DFT results

one chlorine atom introduced into the amorphous Ta50Si20N30 structure, mean over cells | r²SCAN (remark: not checked against measurements; a lower path may have been missed; the chain of hops may not join up in DFT; a learned potential made the glass) | zero-point vibrational energy correction to the activation energy of permeation, with respect to Cl2 gas 0.02 eV